{"compound": "cubic InAl3P4", "space_group": "P-43m", "system": "N in an interstitial position (N_i), an ordered alloy", "method": "DD-RSH-CAM", "remark": "a lower state may be missing; this method missed its lab check on levels", "zero-phonon line (ZPL) for hole capture at q = -1 [eV]": 1.45, "reorganisation energy λ for hole capture by a centre of charge -1 [eV]": 0.59, "average phonon energy ⟨ħω⟩ for hole trapping at a defect of charge -1 [meV]": 49, "lower limit on the Huang–Rhys factor for hole capture by a center of charge -1": 11.9, "crossing-point barrier for nonradiative multiphonon hole capture by the center in charge state -1 [eV]": 0.32, "Eem (radiative h⁺ capture, initial charge -1) [eV]": 0.86}
{"compound": "Bi-for-Cu substitution in amorphous Cu50Ta50", "system": "mean over sites", "method": "RPBE on r²SCAN geometries", "remark": "not checked against measurements; a learned potential made the glass; only 2 sites gave a value", "formation energy of the substitutional atom, bulk Bi and Cu references [eV]": 1.53}
{"compound": "an intermediate of the gas-phase oxidative addition Ru(CH3)Cp(CO) + CH4 → RuH(CH3)2Cp(CO)", "system": "singlet, with both the old and the new bonds", "method": "ωB97M-V//ωB97X-D3(BJ)", "remark": "not checked against measurements", "ΔH(298 K) relative to separated reactants [kJ mol⁻¹]": -22.7}
{"compound": "complex of one nitrogen vacancy and 2 hydrogen atoms near the interface of Al2SiO5 on GaN(0001)", "system": "1.5 Å into the GaN from interface 1, the Ga face, (0001), of GaN against Al2SiO5", "method": "TASK", "remark": "one site in one model; shallow levels aren't counted; the passivant doesn't stay bonded at the defect; the defect moves or rebonds away from this site; includes a wider rearrangement of the stack; its depth differs with its charge", "stable defect charge at EF − EV = 0, with EV that of GaN [e]": 5, "thermodynamically stable charge state at EF = E_CBM in GaN [e]": -1}
{"compound": "wurtzite AlN", "system": "Al self-interstitial (Al_i), net spin 0 μB at charge +1 and 1 μB at charge 0", "method": "hybrid DFT (HSE06)", "(+1/0) charge transition level above the VBM [eV]": 5.03, "(+1/0) charge transition level below the CBM [eV]": 0.56}
{"compound": "amorphous InGaZnO4 with 6.9 OH per nm²", "system": "band of the bend of OH bonded to Hf and In (the lower in wavenumber of 2 such; one mode per cell) at the reacting site after the step O-HfCl3* + H2O → O-HfCl2(OH)* + HCl (earlier: HfCl4 binds at O-H and loses Cl as HCl), 1.2 nm² cell", "method": "r²SCAN+rVV10", "remark": "one small patch, and a learned potential made the glass; other bonds also changed, which the equation doesn't show; the product may have lower forms; less sure, as it couples to atoms that were held", "assigned motion's contribution to the vibrational band [%]": 44}
{"compound": "initially bare Cu(111) after adding 9.1 Cl per nm²", "system": "one impact of a neutral 50 eV Ar atom, incident along the normal, aimed at a point 0.1 Å from the highest atom, which is Cl, on a line that passes 0.11 Å from Cl 1.6 Å above the top and 1.10 Å from Cu 0.4 Å below the top, slab at 0 K", "method": "r²SCAN+rVV10 on r²SCAN geometries", "remark": "not checked against measurements; the adsorbed layer starts crowded, so much of this may come from its strain's release; collision chains can meet their periodic images in this cell; a longer run might end differently; one trajectory, not a mean", "net impact-induced energy change after slab relaxation, counting departed species at rest and taking the unimpacted slab plus free projectile as zero [eV]": 0.25}
{"compound": "amorphous 1:1:4 indium-gallium-zinc oxide", "system": "O atom (bonded to 1 Ga and 3 Zn; 2.69 Å from the defect) at an O vacancy holding one H (charge +1; as H on metal; the missing O was bonded to 2 Ga and 2 Zn; nearest metals Ga at 1.8 Å, Ga at 1.9 Å, Zn at 2.5 Å, Zn at 2.7 Å and Zn at 3.3 Å)", "method": "DFT (r2SCAN)", "remark": "such values missed their lab check; a learned potential made the glass; includes a lasting rearrangement of the glass", "¹⁷O C_Q [MHz]": -1.70, "quadrupole asymmetry parameter η": 0.76}
{"compound": "one H2 molecule on free-standing graphene with a divacancy rebuilt as three pentagons and three heptagons", "method": "r²SCAN+rVV10", "remark": "r2SCAN+rVV10 missed its lab check on the few such cases measured; one such state, which may not be the lowest", "ΔE for dissociative chemisorption from the free gas [eV]": -0.31}
{"compound": "alpha-Al2O3", "space_group": "R-3c", "system": "Ru atom occupying an Al lattice site (RuAl), charge +1, spin 1, about C1 symmetry, nucleus: O with 3 Al at 1.86 to 2.02 Å and 1 Ru at 1.95 Å, 1.95 Å from the atom with the most spin", "method": "hybrid DFT (HSE06)", "remark": "the sign means little, as η is near 1", "¹⁷O CQ [MHz]": 3.82, "η": 0.93}
{"compound": "a-WO3", "system": "reaction W-O + H2S → W-SH + H-O of one molecule with one W-O bond, at one 1.81 Å bond picked as typical, with the attacked W bonded to 4 O, and the leaving O to 2 W at an angle of 124° to the bond", "method": "r²SCAN+rVV10", "remark": "a learned potential made the glass; its cells are open ones, with large voids", "ΔZPE of the pre-reaction complex (vs. free molecule + bare glass) [eV]": 0.10}
{"compound": "gas-phase reaction between Nb(CH3O)5 and CH3 yielding Nb(CH3O)4(HCHO) and CH4 by abstraction", "method": "transition-state theory with Eckart tunneling on ωB97M-V//ωB97X-D3(BJ)", "remark": "not checked against measurements", "log10(k∞/k_coll) at 100 °C": -9.5, "log10(k∞/k_coll) at 200 °C": -8.6, "log10(k∞/k_coll) at 300 °C": -8.0, "log10(k∞/k_coll) at 400 °C": -7.4}
{"compound": "Y+P co-substituted Hf0.5Zr0.5O2 with the tetragonal P42/nmc structure (cation-site fractions: 3.12% Y, 3.12% P)", "system": "stress-free, one quasi-random Hf15Zr15YPO64 cell", "method": "r²SCAN+rVV10", "mass per unit volume [g/cm3]": 8.074, "effective polar phonon frequency ω_eff [cm^-1]": 200}
{"compound": "SrTiO3 (perovskite, 8 f.u. cell, 4 Ba in place of Sr)", "system": "one quasi-random cell, (110) film clamped to the lattice of SrRuO3, space group Ama2", "method": "r²SCAN+rVV10", "remark": "not checked against measurements; functionals give different space groups; for one orientation of the dopants", "fraction of O character at the top of the valence band": 0.99, "titanium character of the conduction-band-edge states": 0.93}
{"compound": "alpha-AlF3", "space_group": "R-3c", "system": "S atom occupying a F lattice site (SF), with the pure elements as reservoirs", "method": "hybrid DFT (HSE06)", "remark": "not checked against measurements", "ΔHf (EF = E_VBM + Eg/2) [eV]": 7.07, "ground-state defect charge for EF − EV = Eg/2 [e]": 0.00, "defect formation energy of the +3 charge state for EF at the valence band edge [eV]": -2.71, "defect formation energy of the +1 charge state for EF at the valence band edge [eV]": 3.18, "defect formation energy of the 0 charge state for EF at the valence band edge [eV]": 7.07, "defect formation energy of the -1 charge state for EF at the valence band edge [eV]": 13.46}
{"compound": "a-In-Ga-O (cation ratio In:Ga = 2:1)", "system": "O atom (bonded to 3 In and 1 Ga at 1.89 to 2.46 Å), defect-free, quenched sample 5", "method": "HSE06 on r²SCAN geometries", "remark": "such values missed their lab check; a learned potential made the glass", "¹⁷O C_Q [MHz]": 1.44}
{"compound": "H2(ads) → 2 H(ads) on Si-terminated tetragonal WSi2(112), O precoverage 12.1 nm⁻²", "system": "1.24 nm² cell", "method": "harmonic transition-state theory on rev-vdW-DF2", "remark": "this method missed its lab check on clean surfaces' barriers; the barrier may be too high, as the path starts above the reactants' lowest state; the surface itself rearranges; the layer rearranges into a higher form than its reference, and a lower one may exist; may include a further rebuilding of the surface", "common logarithm of the reaction probability per surface collision from the gas phase at 300 °C, layer blocking not included": -9.3}
{"compound": "one Rh adatom at the A step of Pd(111), the step with a square microfacet", "method": "transition-state theory on RPBE with PBEsol's prefactor", "remark": "the same calculation in r2SCAN+rVV10 missed its lab check on barriers; the adatom is metastable, as it's lower once it enters or rearranges the surface; the slab's magnetism may be an artefact; only a scale, as the barrier is under 3 kT", "rate constant k(25 °C) per path for terrace hops [s⁻¹]": 2.5e+11, "rate constant k(100 °C) per path for terrace hops [s⁻¹]": 3.9e+11, "rate constant k(250 °C) per path for terrace hops [s⁻¹]": 6.4e+11, "rate constant k(400 °C) per path for terrace hops [s⁻¹]": 8.4e+11}
{"compound": "Ni(tmeda) adsorbed on Ni/Si-terminated NiSi(010) (axes b < a < c)", "system": "tmeda: tetramethylethylenediamine", "method": "r²SCAN+rVV10//rev-vdW-DF2", "remark": "the same calculation in rev-vdW-DF2 missed its lab check", "formation energy ΔEf with respect to solid nickel and gaseous CH4, NH3 and H2 [eV]": 3.84}
{"compound": "cubic BN", "system": "N vacancy (VN), net spin 0 μB at charge +3 and 1 μB at charge +2", "method": "DFT (r2SCAN)", "remark": "one charge would lose its carrier to a band", "mass-weighted atomic displacement between the relaxed +3 and +2 charge states [amu^½ Å]": 0.86, "maximum ionic displacement between the +3 and +2 charge states [Å]": 0.12}
{"compound": "amorphous HfO2 with 6.7 OH per nm²", "system": "Cl atom (bonded to Ta) of intact adsorbed TaCl5, coverage 0.84 per nm²", "method": "PBEsol ΔSCF on r²SCAN+rVV10 geometries", "remark": "not checked against measurements; one small patch, and a learned potential made the glass; a bond of the surface opens", "Cl 2p3/2 CLS relative to gas-phase TaCl5 (Cl bonded to Ta, averaged over 5 atoms) [eV]": -2.29}
{"compound": "rhombohedral BaTiO3", "space_group": "R3m", "system": "Cu on Ti's site", "method": "DD-RSH-CAM", "remark": "less sure for a partly filled d or f shell; this method missed its lab check", "(-2/-3) charge transition level below the CBM [eV]": 0.70}
{"compound": "amorphous 2:3:1 indium-gallium-zinc oxide", "system": "O atom (neighbours Ga at 1.80 Å (which has 4 O), In at 2.08 Å (5 O), In at 2.12 Å (6 O); 4.0 Å from the defect) at an O vacancy holding two H (charge 0; as two H on metals; the missing O was bonded to 1 In and 2 Ga; nearest metals In at 1.9 Å, Ga at 2.0 Å, Ga at 2.5 Å, Ga at 3.2 Å and Ga at 3.6 Å)", "method": "r²SCAN ΔSCF", "remark": "not checked against measurements; a learned potential made the glass; includes a lasting rearrangement of the glass", "oxygen 1s core-level binding energy minus its mean value in the film without defects [eV]": -0.03}
{"compound": "initially clean Si(111)-(2×2) adatom–rest-atom surface after adsorption of 1.3 Br atoms per nm²", "system": "reaction Br(g) → Br(surface), 1.53 nm² cell", "method": "HSE06//r²SCAN+rVV10", "remark": "r2SCAN+rVV10 missed its lab check on metals", "mean energy of reaction for building up this coverage from zero [eV]": -3.41}